gaseous CoCl3, name: cobalt trichloride by G0W0@ωB97X-D3(BJ)//ωB97X-D3(BJ) (remark: not checked against measurements) → binding energy of occupied level 7 (counted from the highest, with levels of like energy grouped) 12.7 eV, binding energy of occupied level 8 (counted from the highest, with levels of like energy grouped) 13.0 eV, binding energy of occupied level 9 (counted from the highest, with levels of like energy grouped) 13.5 eV, binding energy of occupied level 10 (counted from the highest, with levels of like energy grouped) 13.7 eV, binding energy of occupied level 11 (counted from the highest, with levels of like energy grouped) 14.2 eV, binding energy of occupied level 12 (counted from the highest, with levels of like energy grouped) 14.5 eV
gaseous MoCl5(OSiMe3), name: pentachloro(trimethylsiloxo)molybdenum by G0W0@ωB97X-D3(BJ)//ωB97X-D3(BJ) (remark: not checked against measurements) → binding energy of occupied level 7 (counted from the highest, with levels of like energy grouped) 12.1 eV, binding energy of occupied level 8 (counted from the highest, with levels of like energy grouped) 12.9 eV, binding energy of occupied level 9 (counted from the highest, with levels of like energy grouped) 13.9 eV, binding energy of occupied level 10 (counted from the highest, with levels of like energy grouped) 14.3 eV, binding energy of occupied level 11 (counted from the highest, with levels of like energy grouped) 14.5 eV, binding energy of occupied level 12 (counted from the highest, with levels of like energy grouped) 14.5 eV
gaseous TaCl4(OH), name: tetrachloro(hydroxo)tantalum by G0W0@ωB97X-D3(BJ)//ωB97X-D3(BJ) (remark: not checked against measurements) → binding energy of occupied level 7 (counted from the highest, with levels of like energy grouped) 13.4 eV, binding energy of occupied level 8 (counted from the highest, with levels of like energy grouped) 13.8 eV, binding energy of occupied level 9 (counted from the highest, with levels of like energy grouped) 14.3 eV, binding energy of occupied level 10 (counted from the highest, with levels of like energy grouped) 14.6 eV, binding energy of occupied level 11 (counted from the highest, with levels of like energy grouped) 14.6 eV, binding energy of occupied level 12 (counted from the highest, with levels of like energy grouped) 18.5 eV
gaseous Mo(C4H6), name: (butadiene)molybdenum by G0W0@ωB97X-D3(BJ)//ωB97X-D3(BJ) (remark: not checked against measurements; a ground state's spin is unsure) → binding energy of occupied level 7 (counted from the highest, with levels of like energy grouped) 10.7 eV, binding energy of occupied level 8 (counted from the highest, with levels of like energy grouped) 12.3 eV, binding energy of occupied level 9 (counted from the highest, with levels of like energy grouped) 12.7 eV, binding energy of occupied level 10 (counted from the highest, with levels of like energy grouped) 13.4 eV, binding energy of occupied level 11 (counted from the highest, with levels of like energy grouped) 14.2 eV, binding energy of occupied level 12 (counted from the highest, with levels of like energy grouped) 16.0 eV
gaseous GaH(OiPr), name: hydrido(isopropoxo)gallium by G0W0@ωB97X-D3(BJ)//ωB97X-D3(BJ) (remark: not checked against measurements) → binding energy of occupied level 7 (counted from the highest, with levels of like energy grouped) 12.9 eV, binding energy of occupied level 8 (counted from the highest, with levels of like energy grouped) 13.1 eV, binding energy of occupied level 9 (counted from the highest, with levels of like energy grouped) 14.0 eV, binding energy of occupied level 10 (counted from the highest, with levels of like energy grouped) 14.2 eV, binding energy of occupied level 11 (counted from the highest, with levels of like energy grouped) 14.5 eV, binding energy of occupied level 12 (counted from the highest, with levels of like energy grouped) 14.8 eV
gaseous PdI2, name: palladium diiodide by G0W0@ωB97X-D3(BJ)//ωB97X-D3(BJ) (remark: not checked against measurements) → binding energy of occupied level 7 (counted from the highest, with levels of like energy grouped) 11.8 eV, binding energy of occupied level 8 (counted from the highest, with levels of like energy grouped) 12.0 eV, binding energy of occupied level 9 (counted from the highest, with levels of like energy grouped) 12.3 eV, binding energy of occupied level 10 (counted from the highest, with levels of like energy grouped) 20.6 eV, binding energy of occupied level 11 (counted from the highest, with levels of like energy grouped) 21.4 eV
gaseous ZrCp(OH)2, name: (cyclopentadienyl)dihydroxozirconium by G0W0@ωB97X-D3(BJ)//ωB97X-D3(BJ) (remark: not checked against measurements) → binding energy of occupied level 7 (counted from the highest, with levels of like energy grouped) 11.8 eV, binding energy of occupied level 8 (counted from the highest, with levels of like energy grouped) 13.2 eV, binding energy of occupied level 9 (counted from the highest, with levels of like energy grouped) 13.5 eV, binding energy of occupied level 10 (counted from the highest, with levels of like energy grouped) 13.8 eV, binding energy of occupied level 11 (counted from the highest, with levels of like energy grouped) 16.1 eV, binding energy of occupied level 12 (counted from the highest, with levels of like energy grouped) 17.6 eV
gaseous SeH, name: selenium monohydride by G0W0@ωB97X-D3(BJ)//ωB97X-D3(BJ) (remark: not checked against measurements) → binding energy of occupied level 7 (counted from the highest, with levels of like energy grouped) 23.2 eV
gaseous MoO2Cl2(NMe3), name: dichlorodioxo(trimethylamine)molybdenum by G0W0@ωB97X-D3(BJ)//ωB97X-D3(BJ) (remark: not checked against measurements) → binding energy of occupied level 7 (counted from the highest, with levels of like energy grouped) 13.0 eV, binding energy of occupied level 8 (counted from the highest, with levels of like energy grouped) 13.7 eV, binding energy of occupied level 9 (counted from the highest, with levels of like energy grouped) 13.8 eV, binding energy of occupied level 10 (counted from the highest, with levels of like energy grouped) 14.0 eV, binding energy of occupied level 11 (counted from the highest, with levels of like energy grouped) 14.3 eV, binding energy of occupied level 12 (counted from the highest, with levels of like energy grouped) 14.8 eV
gaseous Co(CO)3, name: tricarbonylcobalt by G0W0@ωB97X-D3(BJ)//ωB97X-D3(BJ) (remark: not checked against measurements) → binding energy of occupied level 7 (counted from the highest, with levels of like energy grouped) 14.9 eV, binding energy of occupied level 8 (counted from the highest, with levels of like energy grouped) 16.0 eV, binding energy of occupied level 9 (counted from the highest, with levels of like energy grouped) 16.3 eV, binding energy of occupied level 10 (counted from the highest, with levels of like energy grouped) 16.3 eV, binding energy of occupied level 11 (counted from the highest, with levels of like energy grouped) 19.0 eV, binding energy of occupied level 12 (counted from the highest, with levels of like energy grouped) 19.2 eV
gaseous SiCl2(OH)2, name: dichlorodihydroxysilane by G0W0@ωB97X-D3(BJ)//ωB97X-D3(BJ) → binding energy of occupied level 7 (counted from the highest, with levels of like energy grouped) 14.1 eV, binding energy of occupied level 8 (counted from the highest, with levels of like energy grouped) 14.7 eV, binding energy of occupied level 9 (counted from the highest, with levels of like energy grouped) 15.4 eV, binding energy of occupied level 10 (counted from the highest, with levels of like energy grouped) 16.8 eV, binding energy of occupied level 11 (counted from the highest, with levels of like energy grouped) 18.1 eV
gaseous Fe(CO)(NO), name: carbonyl(nitrosyl)iron by G0W0@ωB97X-D3(BJ)//ωB97X-D3(BJ) (remark: not checked against measurements; spin-contaminated) → binding energy of occupied level 7 (counted from the highest, with levels of like energy grouped) 9.9 eV, binding energy of occupied level 8 (counted from the highest, with levels of like energy grouped) 10.7 eV, binding energy of occupied level 9 (counted from the highest, with levels of like energy grouped) 14.1 eV, binding energy of occupied level 10 (counted from the highest, with levels of like energy grouped) 14.1 eV, binding energy of occupied level 11 (counted from the highest, with levels of like energy grouped) 15.3 eV, binding energy of occupied level 12 (counted from the highest, with levels of like energy grouped) 15.7 eV